Calculated properties

Compound, Space group, Functional, Formation enthalpy [eV/atom]
EuUS2, P4/nmm, r2SCAN, -2.07
GaReO4, C2/m, HSE06, -1.66